Calculated properties

amorphous-phase InGaZnO4, O atom (bonded to 3 In and 1 Zn; 3.82 Å from the defect) at interstitial H (charge -1; as H on metal; nearest metals Zn at 1.6 Å, Zn at 1.8 Å, Ga at 2.6 Å, Zn at 2.7 Å and In at 3.2 Å) by r²SCAN (remark: such values missed their lab check; a learned potential made the glass; usually not the lowest form at this charge; the sign means little, as η is near 1) → quadrupole coupling C_Q of ¹⁷O 2.22 MHz, field-gradient asymmetry η 0.90